{"compound": "InAl4P4As", "space_group": "Imm2", "method": "MACE-MPA-0 (machine-learned potential)", "heat of formation [eV/atom]": -0.52}
{"compound": "Zr3Ti3GeSi2", "space_group": "P31m", "system": "neutral Zr vacancy, 27-atom cell", "method": "PBEsol+DMFT", "max. long-lived d moment (PM state) [μ_B]": 0.249, "largest instantaneous d-shell magnetic moment [μ_B]": 1.644}
{"compound": "Sr4TaTi3O12", "space_group": "Im-3m", "system": "neutral Ti vacancy, 40-atom cell", "method": "r²SCAN+rVV10", "near-Fermi-level density of states (DOS, window half-width ≈ 0.4 eV) [states/eV per atom]": 0.403}
{"compound": "CrB-type zirconium monosilicide", "system": "Pt_Si center, 1 in 12", "method": "PBEsol", "ΔE_sub [eV]": 0.23}
{"compound": "UPtSn", "space_group": "P-62m", "method": "PBEsol+D3(BJ)-ATM", "heat of formation [eV/atom]": -0.36}
{"compound": "Y4ZnGa3", "space_group": "Imm2", "system": "(010) face, 10.7 Å film", "method": "HISS", "near-Fermi-level density of states (DOS, window half-width ≈ 0.2 eV) [states/eV per atom]": 0.717}
{"compound": "BaSi4O9", "space_group": "P-6c2", "system": "Bi_Si center (6-fold site), 1 in 8", "method": "DD-r²SCANH", "calculated largest energy gap near the Fermi level [eV]": 3.691, "calculated energy gap between occupied and unoccupied states [eV]": 2.897, "net spin magnetic moment per cell [μ_B]": 1, "maximum atom-resolved spin moment [μ_B]": 0.246}
{"compound": "Ba2Au6Ge3", "space_group": "P31m", "system": "neutral v_Ge center, 33-atom cell, from the pure elements", "method": "PBEsol", "formation energy E_f [eV]": 0.96}
{"compound": "CdS (cadmium(II) sulfide)", "space_group": "R3m", "system": "neutral v_Cd center (site 2 of 3), 24-atom cell", "method": "r2SCAN", "average outward displacement of the defect's nearest neighbors [angstrom]": 0.011, "largest displacement of a host atom [angstrom]": 0.113}
{"compound": "La4AuBr5", "space_group": "C2/m", "method": "HSE06", "calculated bandgap [eV]": 0.00}
{"compound": "ZnSb2", "space_group": "P21/c", "system": "(100) surface, 9.8 Å film", "method": "HSEsol+SOC", "calculated bandgap [eV]": 1.13}
{"compound": "Sc6C2Bi3", "space_group": "I4/mmm", "system": "(101) face, 13.0 Å film", "method": "HSE12s", "remark": "doubtful: it includes the strain energy of another functional's geometry", "surface energy [J/m2]": 0.97}